Calculated properties

scission of surface-bound CH3NH into surface-bound CH3 and NH on Mo(110) by rev-vdW-DF2 (remark: this method missed its lab check) → activation barrier from the adsorbed reactant 1.23 eV
reaction NH3* → NH2* + H* on Ru(0001) precovered with 0.6 cymene per nm², 1.59 nm² cell, cymene: p-cymene by r2SCAN+rVV10//rev-vdW-DF2 (remark: the same calculation in rev-vdW-DF2 missed its lab check on clean surfaces' barriers) → activation barrier from the adsorbed reactant 1.35 eV, reverse activation barrier from the separately adsorbed products 1.61 eV